According to GGA-PBEsol, Au substituting for Si at the Σ5 (310)[001] symmetric tilt grain boundary in diamond-cubic Si (charge 0, one solute atom per 0.94 nm²) (remark: not checked against measurements) has a segregation energy from a substitutional site in bulk Si (negative if bound) (most stable site) of -0.63 eV.